r2SCAN meta-GGA predicts that a (110)-cut slab of Zr3Fe2Rh (about 9 Å thick ({110} on the underlying cubic axes)) has a net moment of 0.30 μB per atom.
r2SCAN meta-GGA predicts that V substituting for Mn in LaMnSiN (space group P4/nmm) (1 in 8) (remark: doubtful) has a substitution energy of -0.28 eV.
DFT (PBEsol) gives V_Ge^0 in tetragonal YCuMnGe2 (space group I-4m2, No. 119) (25-atom cell, from the pure elements) a defect formation energy of 2.20 eV.
QSGW gives Te substituting for S in wurtzite ZnS (space group P63mc) (25% Te) a theoretical widest gap near the Fermi level of 1.919 eV and a theoretical gap between filled and empty levels of 1.919 eV. Experiment gives undoped ZnS (2H, P63mc) a band gap of 3.91 eV (2 K, gap at Gamma).